With r²SCAN, we obtain for copper replacing nickel at a Σ5 (210)[001] symmetrical tilt boundary in CsCl-structured NiAl (boundary loaded with 1.36 solute atoms per nm²) a closest Cu-Ni approach of 2.45 Å, a closest Cu-Al approach of 2.45 Å, a Bader partial charge on the Cu solute of -1.12 e and a solute-induced expansion normal to the boundary (relative to the clean boundary) of 0.02 Å.